We ran r²SCAN on an O atom (bonded to 2 In, 1 Ga and 1 Zn; 3.40 Å from the defect) at an O vacancy (charge +2; the missing O was bonded to 2 Ga and 1 Zn; nearest metals Ga at 2.3 Å, Zn at 2.6 Å, Ga at 3.0 Å, Ga at 3.4 Å and Zn at 3.4 Å) in amorphous InGaZnO4 (a-InGaZnO4) (remark: such values missed their lab check; a learned potential made the glass) and found that its quadrupole coupling C_Q of ¹⁷O is -3.50 MHz and its field-gradient asymmetry η is 0.67.